compound, case, method, remark, result
the reaction Ni(EtCp)* → Ni(cyclo[C(CHCH3)CHCHCHCH])* + H* on Al-terminated Ni2Al3(10-11), -, rev-vdW-DF2, this method missed its lab check, activation barrier relative to the adsorbed reactant 1.09 eV
dissociation of adsorbed PCH3 into adsorbed CH3 and P on Cu(111), -, rev-vdW-DF2, this method missed its lab check, activation barrier relative to the adsorbed reactant 1.27 eV
Zn(C2H5)2* → Zn(C2H5)* + C2H5* on Rh(111) precovered with 15.9 Zn atoms/nm², 1.01 nm² cell, RPBE//rev-vdW-DF2, "the reactant is unbound in this method, so this means little", activation barrier relative to the adsorbed reactant 0.35 eV
bond-breaking step HCOOH* → HCOO* + hydrogen adatom on ruthenium (10-15) with a preadsorbed CO density of 8.9 nm⁻², 1.35 nm² cell, r²SCAN+rVV10//rev-vdW-DF2, "the same calculation in rev-vdW-DF2 missed its lab check on clean surfaces' barriers; the layer rearranges into a higher form than its reference, and a lower one may exist; the search may have missed a lower arrangement of the layer", activation barrier relative to the adsorbed reactant 0.58 eV
the reaction SiH3N(CH3)2* → SiH2N(CH3)2* + H* on Ni/Si-terminated NiSi(111) precovered with 8.6 CO per nm², 1.16 nm² cell, r²SCAN+rVV10//rev-vdW-DF2, "the same calculation in rev-vdW-DF2 missed its lab check on clean surfaces' barriers; the surface itself rearranges; the barrier may be too high, as the path starts above the reactants' lowest state; the layer rearranges into a higher form than its reference, and a lower one may exist", activation barrier relative to the adsorbed reactant 0.97 eV
SiHCl3* → SiCl3* + H* reaction on CO-precovered (6.2 CO/nm²) RuSi(110) of CsCl type with Ru/Si termination, 0.97 nm² cell, optB88-vdW//rev-vdW-DF2, the same calculation in rev-vdW-DF2 missed its lab check on clean surfaces' barriers; DFT didn't follow the whole path, "activation barrier relative to the adsorbed reactant 0.38 eV; transition-state level on the energy profile, with the gas-phase reactant as zero -0.26 eV"
dissociation of adsorbed HCO into adsorbed CH and O on Ir(100), -, r²SCAN+rVV10//rev-vdW-DF2, the same calculation in rev-vdW-DF2 missed its lab check, activation barrier relative to the adsorbed reactant 0.68 eV
the reaction NiCp(NO)* → Ni(NO)* + (Cp)* on Al/Ni-terminated NiAl(110) precovered with 2.1 CH3CH(CH2)CH3 per nm², 0.94 nm² cell, RPBE//rev-vdW-DF2, a lower path may have been missed; DFT didn't follow the whole path, "activation barrier relative to the adsorbed reactant 2.70 eV; transition-state level on the energy profile, with the gas-phase reactant as zero 2.44 eV"
MoF6(ads) → MoF5(ads) + F(ads) on Mo(321) at a Si precoverage of 5.4 nm⁻², 1.11 nm² cell, RPBE//rev-vdW-DF2, further bonds break past the saddle, "activation barrier relative to the adsorbed reactant 0.55 eV; transition-state level on the energy profile, with the gas-phase reactant as zero -0.65 eV"
reaction SiH3CH3* → CH3* + SiH3* on Si-terminated tetragonal WSi2(112) precovered with 8.0 Cl per nm², 1.24 nm² cell, RPBE//rev-vdW-DF2, "the surface itself rearranges; the layer rearranges into a lower form than its reference; the layer has a lower arrangement that the search missed; counts from the reactant's rearranged layer; the top may be too high, as its layer is in a higher form than the reactant's; may include a further rebuilding of the surface; only an estimate, as no saddle converged; the reactant is unbound in this method, so this means little", activation barrier relative to the adsorbed reactant 4.24 eV
surface reaction SiH3CH3* → CH3* + SiH3* on the Si termination of HfSi(210) indexed with b < c < a, -, RPBE//rev-vdW-DF2, -, "activation barrier relative to the adsorbed reactant 1.29 eV; transition-state level on the energy profile, with the gas-phase reactant as zero 0.80 eV"
reaction Cu(CF3C(O)CC(CF3)O)(cod)* → Cu(cod)* + CF3C(O)CC(CF3)O* on Al-terminated θ-CuAl2(001), "cod: 1,5-cyclooctadiene", rev-vdW-DF2, this method missed its lab check, activation barrier relative to the adsorbed reactant 0.15 eV
the reaction TiCl2* → TiCl* + Cl* on Si/Ti-terminated Ti5Si3(0001), -, rev-vdW-DF2, this method missed its lab check; the program warned about an electronic state, activation barrier relative to the adsorbed reactant 0.35 eV
the reaction Ta((CH3)3CN)(HN(CH3)2)(N(CH3)2)2N* → Ta((CH3)3CN)(N(CH3)2)2N* + HN(CH3)2* on N-terminated ε-TaN(10-11), -, optB88-vdW//rev-vdW-DF2, the same calculation in rev-vdW-DF2 missed its lab check, activation barrier relative to the adsorbed reactant 0.40 eV
bond cleavage in SiHCl3* giving SiCl3* + H* on Si-terminated C54-TiSi2(111) after preadsorption of 13.2 F atoms nm⁻², 1.36 nm² cell, r²SCAN+rVV10//rev-vdW-DF2, "the same calculation in rev-vdW-DF2 missed its lab check on clean surfaces' barriers; the surface itself rearranges; the layer rearranges into a lower form than its reference; the barrier may be too high, as the path starts above the reactants' lowest state; counts from the reactant's rearranged layer; the top may be too high, as its layer is in a higher form than the reactant's; the search may have missed a lower arrangement of the layer; may include a further rebuilding of the surface; the layer is metastable", activation barrier relative to the adsorbed reactant 2.37 eV
dissociative step Si2Cl6* → 2 SiCl3* on the Si-terminated NbSi2(10-12) slab precovered to 5.2 I nm⁻², 1.53 nm² cell, RPBE//rev-vdW-DF2, "only an estimate, as no saddle converged; the reactant is unbound in this method, so this means little", activation barrier relative to the adsorbed reactant 2.40 eV
reaction Pt(CH2CHCH2)2* → Pt(CH2CHCH2)* + CH2CHCH2* on Si-terminated PtSi(011) (axes b < a < c) precovered with 3.8 N(CH3)2 per nm², 1.58 nm² cell, optB88-vdW//rev-vdW-DF2, the same calculation in rev-vdW-DF2 missed its lab check on clean surfaces' barriers, "activation barrier relative to the adsorbed reactant 0.28 eV; transition-state level on the energy profile, with the gas-phase reactant as zero -1.73 eV"
the reaction N(CH3)2* → CH3NCH2* + H* on Si-terminated TaSi2(10-12) precovered with 11.8 Si per nm², 1.53 nm² cell, optB88-vdW//rev-vdW-DF2, the same calculation in rev-vdW-DF2 missed its lab check on clean surfaces' barriers, "activation barrier relative to the adsorbed reactant 1.40 eV; reverse Ea relative to isolated adsorbed products 1.63 eV; transition-state destabilization relative to the clean surface, both energies referenced to the gas (positive = less stable) -0.06 eV"
reaction Sc(Me-amd)Cp2* → Sc(CH3NC(CH3)NCH2)Cp2* + H* on Al/Sc-terminated Al3Sc(111) precovered with 2.5 CH3CH(CH2)CH3 per nm², "2.03 nm² cell, Me-amd: N,N'-dimethylacetamidinate", optB88-vdW//rev-vdW-DF2, the same calculation in rev-vdW-DF2 missed its lab check on clean surfaces' barriers, "activation barrier relative to the adsorbed reactant 1.34 eV; transition-state destabilization relative to the clean surface, both energies referenced to the gas (positive = less stable) -0.21 eV"
RuH2(PF3)4* → RuH(PF3)4* + H* on the Al-terminated RuAl(100) surface with 2.5 CH3/nm² preadsorbed, 1.61 nm² cell, r²SCAN+rVV10//rev-vdW-DF2, "the same calculation in rev-vdW-DF2 missed its lab check on clean surfaces' barriers; an adsorbed state may be short-lived; only an estimate, as no saddle converged", activation barrier relative to the adsorbed reactant 0.36 eV
SiHCH2CHCH2* → CH2CHCH2* + SiH* on Co/Si-terminated CoSi2(110), -, r²SCAN+rVV10//rev-vdW-DF2, the same calculation in rev-vdW-DF2 missed its lab check; the surface itself rearranges, activation barrier relative to the adsorbed reactant 1.14 eV
reaction ZrCp2Cl* → ZrCpCl* + (Cp)* on Si-terminated ZrSi2(021) (axes c < a < b), -, RPBE//rev-vdW-DF2, DFT didn't follow the whole path, activation barrier relative to the adsorbed reactant 1.17 eV
decomposition of SiH2Cl2* to SiHCl2* + H* over Co/Si-terminated CoSi(100) in the presence of coadsorbed CO (3.4 nm⁻²), 1.17 nm² cell, optB88-vdW//rev-vdW-DF2, the same calculation in rev-vdW-DF2 missed its lab check on clean surfaces' barriers, "activation barrier relative to the adsorbed reactant 0.34 eV; reverse Ea relative to isolated adsorbed products 0.12 eV; transition-state level on the energy profile, with the gas-phase reactant as zero -1.39 eV"
bond-breaking step that turns adsorbed Hf(NH)F into adsorbed Hf(NH) plus fluorine adatom on Hf/N-terminated HfN(100), -, RPBE//rev-vdW-DF2, -, activation barrier relative to the adsorbed reactant 1.43 eV